Calculated properties

rocksalt AmSb
functional: r2SCAN+rVV10
Am 6d PDOS at E_F (states/eV/Am atom): 0.42
Am 5f PDOS at E_F (states/eV/Am atom): 1.32
Sb 5s PDOS at E_F (states/eV/Sb atom): 0.017
Sb 5p PDOS at E_F (states/eV/Sb atom): 0.57

LaGe3 (Cmcm)
functional: DFT (r2SCAN)
La 5d PDOS at E_F (states/eV/La atom): 0.40
La 4f PDOS at E_F (states/eV/La atom): 0.059
Ge 4s PDOS at E_F (states/eV/Ge atom): 0.022
Ge 4p PDOS at E_F (states/eV/Ge atom): 0.25

Sr2RhIrSn4 (Amm2)
functional: DFT (r2SCAN)
Sr 4d PDOS at E_F (states/eV/Sr atom): 0.31
Rh 4d PDOS at E_F (states/eV/Rh atom): 0.48
Ir 5d PDOS at E_F (states/eV/Ir atom): 0.50
Sn 5s PDOS at E_F (states/eV/Sn atom): 0.068
Sn 5p PDOS at E_F (states/eV/Sn atom): 0.33

Y4PdS3 (Cmmm)
functional: DFT (r2SCAN)
Y 4d PDOS at E_F (states/eV/Y atom): 0.67
Pd 4d PDOS at E_F (states/eV/Pd atom): 0.082
S 3p PDOS at E_F (states/eV/S atom): 0.060